Simulation summary

an O vacancy with added F near the interface of amorphous HfO2 on amorphous In3GaZn2O8 (0.5 Å into the amorphous In3GaZn2O8 from interface 1) was studied in HSE (remark: one site in one model; shallow levels aren't counted), where its stable charge across the gap of amorphous In3GaZn2O8 equals 1 e. Within HISS, V_O + F near the interface of a-Al$_2$O$_3$ on a-In$_3$GaZn$_2$O$_8$ (1.3 Å into the amorphous In3GaZn2O8 from interface 1) (remark: one site in one model; shallow levels aren't counted) is found to have a stable charge across the gap of amorphous In3GaZn2O8 of 1 e.